First-principles data

Ca2Mn2O2SSe [P1, no. 1], Cu-on-Mn substitution (9-fold site), 1 in 8 / LDA / net spin magnetization integrated over the cell 4 Bohr magnetons / largest local spin magnetic moment μ_spin 4.476 Bohr magnetons
InGa6As7 [R3m], neutral Ga vacancy (site 4 of 6), 42-atom cell / LDA (remark: doubtful: the moment doesn't fit the electron count, so bands are partly filled on this k-mesh) / net spin magnetization integrated over the cell 0.839 Bohr magnetons / largest local spin magnetic moment μ_spin 0.100 Bohr magnetons